First-principles data

Compound; Symmetry; Theory; Calculated gap between filled and empty bands at the mesh's k-points, which can be wider than the band gap (0 if under 0.1 eV) [eV]
MnCuOF₃; P2₁; PBE+U; 0.63